First-principles data

Crystal & Symmetry & Method & 44 component of the elastic stiffness tensor in Voigt notation [GPa] & 55 component of the elastic stiffness tensor in Voigt notation [GPa] & 66 component of the elastic stiffness tensor in Voigt notation [GPa] \\
\hline
orthorhombic Sc2Ag3Ga2 & Cmmm & r²SCAN & 26.6 & 84.4 & 38.3 \\